{"formula": "full-Heusler MnCo₂Sn", "case": "Ge atom occupying a Mn lattice site, 1/8 substitution", "xc": "DFT (PBEsol)", "unit-cell parameter a [angstrom]": 5.913, "average of the 8 shortest interatomic distances from the doping site [angstrom]": 2.510, "change in average atomic volume [%]": 0.656}